Simulation summary

Compound, Space group, Case, Method, Remark, Result
ScGeSe, P4/nmm, -, PBEsol, -, cell volume per atom 18.9 Å^3/atom
Ti2W3N5 (titanium tungsten nitride), "P-6m2, #187", "O atom occupying a N lattice site (site 2 of 3), substitution level 1/20", r²SCAN, -, ΔE_sub -0.47 eV
MgNiSi (magnesium nickel silicide), "I4/mmm, #139", "neutral Si vacancy, 30 atoms/cell", r²SCAN, -, mean outward relaxation of the nearest neighbours around the defect -0.006 Å; maximum change in position of a host atom 0.105 Å
ReCl2Br2, "Immm, #71", "neutral Cl-on-Br antisite (site 1 of 2), 30 atoms/cell", HISS, -, theoretical widest band gap in the vicinity of the Fermi level 2.815 eV; theoretical HOMO-LUMO energy gap ΔE_HL 2.815 eV; total spin moment per cell 0.000 μ_B; max. atomic spin moment m_s 1.589 μ_B
MgIn2VO6 (magnesium indium vanadium oxide), "R3, #146", "neutral vanadium-on-Mg antisite, 40 atoms/cell", N12, -, DOS near E_F (about ±0.4 eV) 0.356 states/eV per atom; DOS spin polarization near E_F 99.26 %; total spin moment per cell 6.999 μ_B; max. atomic spin moment m_s 1.607 μ_B
intermetallic TaVCrCo, "I4/mmm, #139", -, r²SCAN, doubtful, cell volume per atom 13.5 Å^3/atom
CdHg5Te6, P3m1, "neutral Hg vacancy (site 4 of 5), 36-atom cell, from the pure elements", LDA, doubtful: it includes the strain energy of another functional's geometry, E_form 1.92 eV
SrCu4Sn2, I4/mcm, "(101) surface, 11.2 Å film", HSE06, -, electron work function 3.87 eV
BaSr2Mg2In2, R-3m, -, HSE06, -, DOS near E_F (about ±0.2 eV) 0.300 states/eV per atom
Mo4AlS8 (molybdenum aluminum sulfide), "I-4m2, #119", -, r²SCAN, -, DOS near E_F (about ±0.4 eV) 0.405 states/eV per atom; DOS spin polarization near E_F -19.17 %; max. atomic spin moment m_s 0.193 μ_B
Ge2Te3, "R-3m, #166", "(11-20) surface, 8.1 Å thick", SevenNet-l3i5 (machine-learned potential), -, γ_surf 0.19 J/m2
ZrNi2Si2 (zirconium nickel silicide), "I4/mmm, #139", "Cr atom occupying a Zr lattice site, substitution level 1/5", vdW-DF2, doubtful: it includes the strain energy of another functional's geometry, ΔE_sub 2.88 eV
LaCu4P3 (lanthanum copper phosphide), "P4/mmm, #123", "As atom occupying a P lattice site (4-fold site), substitution level 1/12", OFR2, -, DOS near E_F (about ±0.4 eV) 0.363 states/eV per atom
intermetallic PdAl2, "Fm-3m, #225", "(110) surface, 6.2 Å thick", HSE06, doubtful: it includes the strain energy of another functional's geometry, γ_surf 1.39 J/m2
Lu2MnSe4 (lutetium manganese selenide), "I41/amd, #141", "Ca atom occupying a Lu lattice site, substitution level 1/8", PBEsol, -, a 7.958 Å; c-axis lattice parameter 11.26 Å; mean dopant–neighbour distance over the 6 closest atoms 2.877 Å; change in average atomic volume 0.001 %
RuOsTe4, P2/m, -, PBEsol, -, theoretical direct band gap 0.985 eV